Calculated properties

formula	space group	case	method	remark	result
BiNbC2	R3m	sheet, 1 layer	PBE+D3(BJ)	-	⟨d_NN⟩ 2.118 angstrom; vertical height h between the lowest and highest atoms 3.672 angstrom; a 3.456 angstrom
ZnPdSrSi2	I-4m2, tetragonal	(1 0 0) surface plane, 8.5 Å film	DFT (PBE)	-	⟨d_NN⟩ 2.595 angstrom; slab thickness between the outermost nuclei 6.643 angstrom; minimum interatomic distance 2.406 angstrom
Ag	-	(0001) film, about 7 Å thick, with Au for the outermost Ag	DFT (PBE)	-	⟨d_NN⟩ 2.927 angstrom; vertical height h between the lowest and highest atoms 4.776 angstrom; separation between a replacement atom and the closest atom in the rest of the thin film 2.927 angstrom
C54 titanium digermanide	-	(0 1 0) surface plane, 10.7 Å film	DFT (PBEsol)	-	⟨d_NN⟩ 2.596 angstrom; slab thickness between the outermost nuclei 9.745 angstrom; minimum interatomic distance 2.552 angstrom
4H-zinc(II) sulfide	-	(10-10) surface plane, 13.3 Å film	DFT (PBE)	-	⟨d_NN⟩ 2.296 angstrom; slab thickness between the outermost nuclei 12.66 angstrom; minimum interatomic distance 2.185 angstrom
rock-salt indium(III) arsenide	Fm-3m, cubic	(0 0 1) surface plane, 14.1 Å film	DFT (PBEsol)	-	⟨d_NN⟩ 2.789 angstrom; slab thickness between the outermost nuclei 11.49 angstrom; minimum interatomic distance 2.727 angstrom
Sr2PbO4-type cadmium orthostannate	-	(0 1 0) surface plane, 9.9 Å film	DFT (PBEsol)	-	⟨d_NN⟩ 2.101 angstrom; slab thickness between the outermost nuclei 8.632 angstrom; minimum interatomic distance 2.040 angstrom
NbTi2CN2	P-3m1, trigonal	(10-10) surface plane, 5.3 Å film	DFT (PBE)	-	⟨d_NN⟩ 1.988 angstrom; slab thickness between the outermost nuclei 4.290 angstrom; minimum interatomic distance 1.934 angstrom
NaMnSb	P4/nmm	(100) surface, 4.3 Å film	DFT (PBEsol)	not the ground state	⟨d_NN⟩ 2.731 angstrom; slab thickness between the outermost nuclei 2.340 angstrom; minimum interatomic distance 2.579 angstrom
HgS	-	(110) film, about 10 Å thick, with Se for the outermost S	DFT (PBEsol)	-	⟨d_NN⟩ 2.526 angstrom; vertical height h between the lowest and highest atoms 9.009 angstrom; separation between a replacement atom and the closest atom in the rest of the thin film 2.584 angstrom
orthorhombic germanium monosulfide	Pnma, orthorhombic	sheet, 5 layers	rev-vdW-DF2	-	⟨d_NN⟩ 2.451 angstrom; vertical height h between the lowest and highest atoms 23.72 angstrom; mean layer spacing 5.274 angstrom
GaScN2	P3m1, trigonal	(11-20) surface plane, 8.4 Å film	DFT (PBE)	-	⟨d_NN⟩ 1.975 angstrom; slab thickness between the outermost nuclei 7.070 angstrom; minimum interatomic distance 1.869 angstrom
LiNbO3	-	(0001) film, about 9 Å thick, with Na for the outermost Li	DFT (LDA)	-	⟨d_NN⟩ 1.930 angstrom; vertical height h between the lowest and highest atoms 8.570 angstrom; separation between a replacement atom and the closest atom in the rest of the thin film 2.157 angstrom
magnesium germanium arsenide (MgGeAs2)	Pna21, orthorhombic	(0 1 0) surface plane, 4.2 Å film	DFT (PBEsol)	-	⟨d_NN⟩ 2.398 angstrom; slab thickness between the outermost nuclei 3.086 angstrom; minimum interatomic distance 2.318 angstrom
HfZr4N5	Immm	(010) surface, 9.1 Å film	DFT (PBEsol)	-	⟨d_NN⟩ 2.194 angstrom; slab thickness between the outermost nuclei 6.938 angstrom; minimum interatomic distance 2.105 angstrom
BiSnSbTe4	R3m, rhombohedral	sheet, 2 layers	rev-vdW-DF2	-	⟨d_NN⟩ 3.092 angstrom; vertical height h between the lowest and highest atoms 25.21 angstrom; mean layer spacing 14.02 angstrom
yttrium mononitride (YN)	-	(001) film, about 7 Å thick, with Gd for the outermost Y	DFT (PBEsol)	-	⟨d_NN⟩ 2.365 angstrom; vertical height h between the lowest and highest atoms 4.797 angstrom; separation between a replacement atom and the closest atom in the rest of the thin film 2.399 angstrom
2H-WSSe	-	sheet, 3 layers	PBE+D3(BJ)	-	⟨d_NN⟩ 2.453 angstrom; vertical height h between the lowest and highest atoms 15.77 angstrom; mean layer spacing 6.251 angstrom
Ga2SeS	C2/m, monoclinic	sheet, 1 layer	PBE+D3(BJ)	-	⟨d_NN⟩ 2.392 angstrom; vertical height h between the lowest and highest atoms 4.926 angstrom; a 3.692 angstrom; cell parameter along the b axis 6.384 angstrom
Fe4Ni3	C2/m	(110) surface, 11.8 Å film	DFT (PBE)	-	⟨d_NN⟩ 2.400 angstrom; slab thickness between the outermost nuclei 10.78 angstrom; minimum interatomic distance 2.319 angstrom
As2Se3	P21/c	sheet, 1 layer	PBE+D3(BJ)	-	⟨d_NN⟩ 2.418 angstrom; vertical height h between the lowest and highest atoms 2.962 angstrom; a 4.210 angstrom; cell parameter along the b axis 12.07 angstrom
2H-tungsten telluride	-	sheet, 3 layers	rev-vdW-DF2	-	⟨d_NN⟩ 2.742 angstrom; vertical height h between the lowest and highest atoms 17.79 angstrom; mean layer spacing 7.070 angstrom
SnLa3	Pm-3m, cubic	(1 1 1) surface plane, 5.8 Å film	DFT (PBE)	-	⟨d_NN⟩ 3.324 angstrom; slab thickness between the outermost nuclei 2.752 angstrom; minimum interatomic distance 3.324 angstrom
In3AsSb2	I-4m2	(100) surface, 6.9 Å film	DFT (PBE)	-	⟨d_NN⟩ 2.779 angstrom; slab thickness between the outermost nuclei 5.256 angstrom; minimum interatomic distance 2.679 angstrom
palladium(II) selenide (PdSe)	P63/mmc, hexagonal	(11-20) surface plane, 3.8 Å film	DFT (PBEsol)	-	⟨d_NN⟩ 2.473 angstrom; slab thickness between the outermost nuclei 2.356 angstrom; minimum interatomic distance 2.473 angstrom
Pt2Nb	Immm, orthorhombic	(0 0 1) surface plane, 4.2 Å film	DFT (PBEsol)	-	⟨d_NN⟩ 2.787 angstrom; slab thickness between the outermost nuclei 2.884 angstrom; minimum interatomic distance 2.787 angstrom
1T-tantalum(IV) sulfide	P-3m1, trigonal	sheet, 4 layers	r2SCAN+D3(BJ)	-	⟨d_NN⟩ 2.466 angstrom; vertical height h between the lowest and highest atoms 20.81 angstrom; mean layer spacing 5.923 angstrom
VZrHfTe6	Cm, monoclinic	sheet, 2 layers	PBE+D3(BJ)	-	⟨d_NN⟩ 2.798 angstrom; vertical height h between the lowest and highest atoms 10.32 angstrom; mean layer spacing 6.595 angstrom
Nb3Te4	P63/m, hexagonal	(0001) surface plane, 3.6 Å film	DFT (PBE)	-	⟨d_NN⟩ 2.752 angstrom; slab thickness between the outermost nuclei 5.133 angstrom; minimum interatomic distance 2.748 angstrom
zinc-blende indium(III) antimonide	-	(1 1 0) surface plane, 6.9 Å film	DFT (PBEsol)	-	⟨d_NN⟩ 2.824 angstrom; slab thickness between the outermost nuclei 5.165 angstrom; minimum interatomic distance 2.814 angstrom
Sc4YN5	C2/m, monoclinic	(1 0 0) surface plane, 9.3 Å film	DFT (PBEsol)	-	⟨d_NN⟩ 2.091 angstrom; slab thickness between the outermost nuclei 7.836 angstrom; minimum interatomic distance 2.009 angstrom
L21 InAu2Sc	-	(1 1 0) surface plane, 4.7 Å film	DFT (r2SCAN)	-	⟨d_NN⟩ 2.831 angstrom; slab thickness between the outermost nuclei 2.798 angstrom; minimum interatomic distance 2.769 angstrom